DFT results

We ran r2SCAN on the (100) facet of BaAlSiF in P4/nmm, No. 129 (4.2 Å thick) and found that its calculated VBM–CBM gap is 0.76 eV.
We ran HSE12s on the (10-10) surface of Hf2Zr7 in P-62m (7.5 Å film) and found that its calculated VBM–CBM gap is 0.00 eV.